{"formula": "HfTa4C3N", "sg": "Cm", "case": "+1% uniaxial strain along [100]", "xc": "LDA", "average DOS within approximately ±0.2 eV of the Fermi level [states/eV per atom]": 0.431}
{"formula": "Ag3PSe4", "sg": "Pmn2_1, No. 31", "xc": "PBEsol", "V/N [Å³ per atom]": 23.3}
{"formula": "Ag2AuCoIn2", "sg": "P-4m2, No. 115", "xc": "r²SCAN", "V/N [Å³ per atom]": 18.5}
{"formula": "BaFeLaMg2", "sg": "P4/mmm, No. 123", "case": "(001) plane strained biaxially by +2%", "xc": "HSE06", "average DOS within approximately ±0.2 eV of the Fermi level [states/eV per atom]": 0.487}
{"formula": "Ag2Ni2O6Te", "sg": "C2/m, No. 12", "xc": "PBEsol", "formation energy from the elements [eV/atom]": -0.63}
{"formula": "Ba2HfNbO6", "sg": "Fm-3m", "case": "+3% biaxial strain in the (111) plane", "xc": "HSE06", "average DOS within approximately ±0.2 eV of the Fermi level [states/eV per atom]": 0.199}
{"formula": "diphosphorus pentaselenide (P2Se5)", "sg": "C2/m, No. 12", "xc": "rev-vdW-DF2", "bulk modulus B [GPa]": 29}
{"formula": "Bi2Hf6Ni", "sg": "P-62m, No. 189", "xc": "r²SCAN", "theoretical density [g/cm³]": 13.39, "average nearest-neighbor distance [Å]": 2.828, "a-axis length [Å]": 7.768, "unit-cell parameter c [Å]": 3.672, "mean first-shell distance ⟨R⟩ for the Hf site [Å]": 2.731}
{"formula": "ScRhSn", "sg": "Pnma", "xc": "PBEsol", "formation energy from the elements [eV/atom]": -0.83}
{"formula": "C18H18Cl2N2O2", "sg": "P-1, No. 2", "case": "(010) plane strained biaxially by -2%", "xc": "r2SCAN+D3(BJ)", "calculated energy band gap [eV]": 3.04}
{"formula": "ordered Cs0.75Rb0.25SnBi", "sg": "Cm, No. 8", "xc": "PET-OMat-S (machine-learned potential)", "V/N [Å³ per atom]": 44.7}
{"formula": "AgAu5Bi2Ga2", "sg": "P3m1, No. 156", "xc": "r²SCAN", "average DOS within approximately ±0.2 eV of the Fermi level [states/eV per atom]": 0.363}
{"formula": "Mo4RhPt", "sg": "F-43m", "xc": "SCAN", "remark": "doubtful: it includes the strain energy of another functional's geometry", "formation energy from the elements [eV/atom]": 0.18}
{"formula": "Cr3Ge", "sg": "Pm-3n, No. 223", "xc": "AM05", "V/N [Å³ per atom]": 11.5}
{"formula": "NbNi3", "sg": "R-3m, No. 166", "xc": "PBEsol", "a-axis length [Å]": 5.075, "unit-cell parameter c [Å]": 19.24, "theoretical density [g/cm³]": 9.371, "average nearest-neighbor distance [Å]": 2.503}
{"formula": "As4Ta3W", "sg": "Cc, No. 9", "xc": "PBEsol", "calculated energy band gap [eV]": 0.00}
{"formula": "AlMoN4Ru2", "sg": "P3m1, No. 156", "case": "using the CrRu2MoN4 cell parameters", "xc": "r²SCAN", "calculated energy band gap [eV]": 0.00}
{"formula": "ordered Cs0.5K0.5PbAs", "sg": "P3m1, No. 156", "xc": "PBEsol", "elastic-constant Debye temperature TD [K]": 149.7}
{"formula": "GaHSiSr", "sg": "P3m1, No. 156", "case": "+2.4% biaxial strain in (10-10), no Poisson relaxation", "xc": "rev-vdW-DF2", "remark": "doubtful", "hole conductivity effective mass (directional harmonic mean) [m0]": 0.696}
{"formula": "Cu3TaS3Te", "sg": "R3m", "xc": "MACE-MPA-0 (machine-learned potential)", "formation energy from the elements [eV/atom]": -0.54}
{"formula": "Sr2ZrHfO6", "sg": "P21/c", "xc": "r²SCAN", "average of the 6 shortest interatomic distances from the Hf site [Å]": 2.076}
{"formula": "C11H7N", "sg": "P2_1, No. 4", "case": "(001) plane strained biaxially by +0.75%", "xc": "r2SCAN+D3(BJ)", "hole conductivity effective mass (directional harmonic mean) [m0]": 2.865}
{"formula": "LaLu2Ni4Zn2", "sg": "C2/m", "xc": "MACE-MPA-0 (machine-learned potential)", "minimum optical phonon frequency ω_min at the Γ point (imaginary modes negative) [cm⁻¹]": 64.01}
{"formula": "strontium aluminum niobate (Sr2AlNbO6)", "sg": "Fm-3m, No. 225", "case": "(001) plane strained biaxially by -3%", "xc": "PET-OMat-S (machine-learned potential)", "energy relative to the unstrained structure [meV per atom]": 23.52, "average in-plane stress (tensile positive) [GPa]": -10.84}